LDA on PBEsol geometries run on Mo (Im3̄m, No. 229), randomly placed Ag atoms on Mo sites, 12.0 per 100 lattice sites finished: N(EF) = 0.67 states/(eV atom)
PBEsol on rescaled r²SCAN geometries run on Ru (P6₃/mmc, No. 194), free-standing 0.68 nm thick (11-20) film, 5 atomic layers, with 5 F atoms/nm² adsorbed in an ordered layer on the top face (remark: functionals differ widely on its moments) finished: N(EF) per atom of the conductor = 1.48 states/(eV atom)